First-principles data

* CsBiSnI6 (space group P312, #149): r2SCAN+rVV10 heat of formation -0.8 eV per atom